{"compound": "orthorhombic GaIrZn", "space_group": "No. 43", "method": "hybrid DFT (HSE06)", "calculated bandgap [eV]": 0.0}